DFT results

Cl substituting for Si at the coincidence interface of Si-terminated NiSi2(111) with Ta-terminated WC-type TaN(0001), most stable site, one solute atom per 0.88 nm², matched at 7:12 surface cells, rotated by 10.9°, TaN strained by -1% and -1%
functional: DFT-r2SCAN
remark: an idealized interface, with no sites tried inside the TaN
closest Cl-Ni separation at the solute atom: 2.21 Å
closest Cl-Ta separation at the solute atom: 2.35 Å
closest Cl-Si separation at the solute atom: 2.87 Å
Bader charge of the Cl solute: -0.80 e
chlorine solute atomic volume from Voronoi analysis: 15.5 Å3